DFT results

We ran DFT-HSE06 on Ti3MoRu3Co (P4mm) and found that its volume per atom is 14.1 A^3/atom. We ran HSE06+D3 on ordered WS<sub>0.5</sub>SeTe<sub>0.5</sub> (P3m1, #156) (biaxial ε<sub>∥</sub> = +1.6%, (0001) plane) and found that its calculated band gap is 0.78 eV.